DFT results

With ωB97X-D3(BJ), we obtain for gaseous GaBrI⁺ (singlet, cation of: bromoiodogallium) a Hirshfeld charge on the Ga atom of 0.68 e, a Hirshfeld charge on the Br atom of 0.10 e and a Hirshfeld charge on the I atom of 0.23 e.

With ωB97X-D3(BJ), we obtain for gaseous GaF2Br⁻ (doublet, anion of: bromodifluorogallium) a Hirshfeld charge on the Ga atom of 0.20 e, a Hirshfeld charge on each F atom of -0.40 e, a Hirshfeld charge on the Br atom of -0.40 e, a Hirshfeld spin population on the Ga atom of 0.73, a Hirshfeld spin population on each F atom of 0.07 and a Hirshfeld spin population on the Br atom of 0.14.

With ωB97X-D3(BJ), we obtain for gaseous GaH2(OEt) (name: ethoxodihydridogallium) a Hirshfeld charge on the Ga atom of 0.49 e, a Hirshfeld charge on each lone H on the central Ga of -0.12 e and a Hirshfeld charge on the ethoxo ligand of -0.26 e.

With ωB97X-D3(BJ), we obtain for gaseous Ga(tBu)3⁺ (doublet, cation of: tris(tert-butyl)gallium) a Hirshfeld charge on the Ga atom of 0.56 e, a least positive Hirshfeld charge on one tert-butyl ligand of 0.05 e, a most positive Hirshfeld charge on one tert-butyl ligand of 0.34 e, a Hirshfeld spin population on the Ga atom of 0.13, a lowest Hirshfeld spin population on one tert-butyl ligand of 0.06 and a highest Hirshfeld spin population on one tert-butyl ligand of 0.74.

With ωB97X-D3(BJ), we obtain for gaseous GaCl2(NEt2)⁻ (doublet, anion of: dichloro(diethylamido)gallium) a Hirshfeld charge on the Ga atom of 0.17 e, a Hirshfeld charge on each Cl atom of -0.39 e, a Hirshfeld charge on the diethylamido ligand of -0.40 e, a Hirshfeld spin population on the Ga atom of 0.66, a Hirshfeld spin population on each Cl atom of 0.10 and a Hirshfeld spin population on the diethylamido ligand of 0.14.

Calculations on gaseous Ga(OMe)3⁻ (doublet, anion of: trimethoxogallium) with ωB97X-D3(BJ) yield a Hirshfeld charge on the Ga atom of 0.27 e, a Hirshfeld charge on each methoxo ligand of -0.42 e, a Hirshfeld spin population on the Ga atom of 0.70 and a Hirshfeld spin population on each methoxo ligand of 0.1.

With ωB97X-D3(BJ), we obtain for gaseous GaH2(SMe)⁺ (doublet, cation of: dihydrido(methanethiolato)gallium) a Hirshfeld charge on the Ga atom of 0.61 e, a Hirshfeld charge on each lone H on the central Ga of -0.05 e, a Hirshfeld charge on the methanethiolato ligand of 0.49 e, a Hirshfeld spin population on the Ga atom of 0.04, a Hirshfeld spin population on each lone H on the central Ga of 0 and a Hirshfeld spin population on the methanethiolato ligand of 0.96.

Calculations on gaseous GaF(OH)⁺ (singlet, cation of: fluoro(hydroxo)gallium) with ωB97X-D3(BJ) yield a Hirshfeld charge on the Ga atom of 1.18 e, a Hirshfeld charge on the F atom of -0.16 e and a Hirshfeld charge on the hydroxo ligand of -0.02 e.

With ωB97X-D3(BJ), we obtain for gaseous Ga(O)Me (name: methyloxogallium) a Hirshfeld charge on the Ga atom of 0.58 e, a Hirshfeld charge on the O atom of -0.54 e and a Hirshfeld charge on the methyl ligand of -0.04 e.

With ωB97X-D3(BJ), we obtain for gaseous GaH(OMe)⁻ (singlet, anion of: hydrido(methoxo)gallium) a Hirshfeld charge on the Ga atom of -0.23 e, a Hirshfeld charge on the lone H on the central Ga of -0.27 e and a Hirshfeld charge on the methoxo ligand of -0.51 e.

With ωB97X-D3(BJ), we obtain for gaseous GaMe3(AsH3) (name: (arsine)trimethylgallium) a Hirshfeld charge on the Ga atom of 0.38 e, a Hirshfeld charge on each methyl ligand of -0.20 e and a Hirshfeld charge on the arsine ligand of 0.23 e.

Calculations on gaseous GaCl2(OPh)⁻ (doublet, anion of: dichloro(phenoxo)gallium) with ωB97X-D3(BJ) yield a Hirshfeld charge on the Ga atom of 0.24 e, a Hirshfeld charge on each Cl atom of -0.36 e, a Hirshfeld charge on the phenoxo ligand of -0.52 e, a Hirshfeld spin population on the Ga atom of 0.73, a Hirshfeld spin population on each Cl atom of 0.11 and a Hirshfeld spin population on the phenoxo ligand of 0.06.

Calculations on gaseous GaCl2(dmp)⁻ (doublet, rearranged, anion of: dichloro(3-dimethylaminopropyl)gallium) with ωB97X-D3(BJ) yield a Hirshfeld charge on the Ga atom of 0.12 e, a Hirshfeld charge on each Cl atom of -0.39 e, a Hirshfeld spin population on the Ga atom of 0.70 and a Hirshfeld spin population on each Cl atom of 0.07.

With ωB97X-D3(BJ), we obtain for gaseous GaH2Ph⁺ (doublet, cation of: dihydrido(phenyl)gallium) a Hirshfeld charge on the Ga atom of 0.57 e, a Hirshfeld charge on each lone H on the central Ga of -0.08 e, a Hirshfeld charge on the phenyl ligand of 0.59 e, a Hirshfeld spin population on the Ga atom of 0.07, a Hirshfeld spin population on each lone H on the central Ga of 0.01 and a Hirshfeld spin population on the phenyl ligand of 0.92.

With ωB97X-D3(BJ), we obtain for gaseous GaCpMe2⁻ (doublet, rearranged, anion of: (cyclopentadienyl)dimethylgallium) a Hirshfeld charge on the Ga atom of 0.15 e and a Hirshfeld spin population on the Ga atom of 0.68.

With ωB97X-D3(BJ), we obtain for gaseous GaCl3(AsH3) (name: (arsine)trichlorogallium) a Hirshfeld charge on the Ga atom of 0.36 e, a Hirshfeld charge on each Cl atom of -0.24 e and a Hirshfeld charge on the arsine ligand of 0.35 e.

With ωB97X-D3(BJ), we obtain for gaseous GaEt2Cl⁺ (doublet, cation of: chlorodiethylgallium) a Hirshfeld charge on the Ga atom of 0.63 e, a least positive Hirshfeld charge on one ethyl ligand of 0.12 e, a most positive Hirshfeld charge on one ethyl ligand of 0.34 e, a Hirshfeld charge on the Cl atom of -0.09 e, a Hirshfeld spin population on the Ga atom of 0.13 and a lowest Hirshfeld spin population on one ethyl ligand of 0.14.

With ωB97X-D3(BJ), we obtain for gaseous GaMe3 (name: trimethylgallium (TMGa)) a Hirshfeld charge on the Ga atom of 0.52 e and a Hirshfeld charge on each methyl ligand of -0.17 e.

With ωB97X-D3(BJ), we obtain for gaseous GaI⁻ (doublet, anion of: gallium monoiodide) a Hirshfeld charge on the Ga atom of -0.47 e, a Hirshfeld charge on the I atom of -0.53 e, a Hirshfeld spin population on the Ga atom of 0.91 and a Hirshfeld spin population on the I atom of 0.09.

Calculations on gaseous GaH(OH)2 (name: hydridodihydroxogallium) with ωB97X-D3(BJ) yield a Hirshfeld charge on the Ga atom of 0.58 e, a Hirshfeld charge on the lone H on the central Ga of -0.10 e and a Hirshfeld charge on each hydroxo ligand of -0.25 e.

With ωB97X-D3(BJ), we obtain for gaseous GaCl3(SMe2) (name: trichloro(dimethyl sulfide)gallium) a Hirshfeld charge on the Ga atom of 0.36 e, a Hirshfeld charge on each Cl atom of -0.24 e and a Hirshfeld charge on the dimethyl sulfide ligand of 0.36 e.

With ωB97X-D3(BJ), we obtain for gaseous GaMe2Cl (name: chlorodimethylgallium) a Hirshfeld charge on the Ga atom of 0.53 e, a Hirshfeld charge on each methyl ligand of -0.13 e and a Hirshfeld charge on the Cl atom of -0.27 e.

With ωB97X-D3(BJ), we obtain for gaseous GaH⁺ (doublet, cation of: gallium monohydride) a Hirshfeld charge on the Ga atom of 0.94 e, a Hirshfeld charge on the H atom of 0.06 e, a Hirshfeld spin population on the Ga atom of 0.66 and a Hirshfeld spin population on the H atom of 0.34.

Calculations on gaseous GaCl2(Me-amd) (name: dichloro(N,N'-dimethylacetamidinato)gallium) with ωB97X-D3(BJ) yield a Hirshfeld charge on the Ga atom of 0.47 e, a Hirshfeld charge on each Cl atom of -0.25 e and a Hirshfeld charge on the N,N'-dimethylacetamidinato ligand of 0.03 e.